crystal, functional, remark, migration barrier of the Zr interstitial or interstitialcy (along [2-30]) [eV]
Zr diffusion along the Σ13 (320)[001] symmetric tilt grain boundary in fcc Cu, RPBE, the same calculation in r2SCAN missed its lab check; may depend on the cell's width, 1.94